MgAlGaO4 (space group Imma, orthorhombic)
functional: BEEF-vdW
energy relative to the composition-weighted average of MgAl2O4 and MgGa2O4 in their Fd-3m forms: 8.103 meV atom⁻¹